First-principles data

Na₃TaNb₂O₉ (space group P3̄m1) by GGA-PBE (remark: doubtful: the cell and its end members may not have kept one structure) -> energy relative to the composition-weighted average of NaTaO₃ and NaNbO₃ in their Pm3̄m forms 0.325 meV atom⁻¹
Na4TaNb3O12 (space group Im-3m) by GGA-PBE (remark: doubtful: it includes the strain energy of another functional's geometry) -> energy relative to the composition-weighted average of NaTaO₃ and NaNbO₃ in their Pm3̄m forms 0.204 meV atom⁻¹